First-principles data

F7KTi2 (Cmmm), neutral Ti self-interstitial (Ti_i), supercell of 30 atoms
functional: GGA-PBEsol
average DOS within approximately ±0.4 eV of the Fermi level: 0.383 states/eV per atom
spin polarization P close to the Fermi level: 83.07 %
total magnetization of the cell: 8 μB
largest local magnetic moment (spin contribution): 0.974 μB

AlInPSb (R3m), (11-20) surface plane, 4.2-Å-thick slab
functional: GGA-PBEsol
surface energy: 0.37 J m⁻²